First-principles data

| Compound | Space group | Functional | Remark | Energy of mixing from BaCaCdAsBi and BaCaCdPBi in the Cmc21 structure [meV/atom] |
|---|---|---|---|---|
| Ba2Ca2Cd2AsPBi2 | Cm | PBEsol+D3(BJ) | doubtful: it includes the strain energy of another functional's geometry | 0.576 |